| Compound | Space group | Case | Theory | Remark | N adsorption energy (RPBE) [eV] |
|---|---|---|---|---|---|
| Ca₄AuZn₃(0 0 1) surface | Pmm2, orthorhombic | - | RPBE | - | -0.73 |
| Zr2TcIn | Fm-3m | (110) surface | RPBE | - | -2.10 |
| MnFeGa(2 1 0) surface | Pnma, orthorhombic | - | RPBE | - | -0.75 |
| Li₂Sr₂Zn₁₅ | R3̄m, rhombohedral | - | RPBE | +0.40 eV on another face | 0.03 |
| Ni₇RhSi₈(1̄ 1 1) surface | P1̄, triclinic | - | RPBE | - | -0.07 |
| Mg₁₇InAl₁₁(1 1 0) surface | Cm, monoclinic | - | RPBE | - | -0.62 |
| CeMnSi(0 0 1) surface | P4/nmm, tetragonal | - | RPBE | - | -1.16 |
| Cu₂GaAlO₄(101̄0) surface | P3̄m1, trigonal | - | RPBE | - | 3.17 |
| PrAsO | Imm2, orthorhombic | - | RPBE | +0.45 eV on another face | 1.06 |
| La₅Ge₃(0001) surface | P6₃/mcm, hexagonal | - | RPBE | - | -2.43 |
| Ti₈N₅ | P4̄m2, tetragonal | - | RPBE | - | -3.60 |
| DyRu2B | Pnma | (101) surface | RPBE | - | -1.42 |
| DyTiSi(0 0 1) surface | P4/nmm, tetragonal | slab: large | RPBE | - | -0.92 |
| La2CoSb4 | P-4m2 | (001) surface | RPBE | - | -0.05 |
| LiLaCuGe₂(1 0 3) surface | I4̄m2, tetragonal | - | RPBE | - | -0.38 |
| Mn₃Ga₄(1 1 2̄) surface | C2/m, monoclinic | - | RPBE | - | 0.05 |